Calculated properties

formula & system & theory & remark & bond dissociation energy at 0 K [eV] \\
\hline
gas-phase dissociation Rh(Me-amd)(cod) → Rh(Me-amd) + cod & Me-amd: N,N'-dimethylacetamidinato, cod: 1,5-cyclooctadiene & PBE0-D3(BJ)//ωB97X-D3(BJ) & not checked against measurements; a ground state's spin is unsure & 3.81 \\
gas-phase dissociation ZnCl(NEt2) → ZnCl + NEt2 & - & ωB97M-V//ωB97X-D3(BJ) & not checked against measurements & 2.96 \\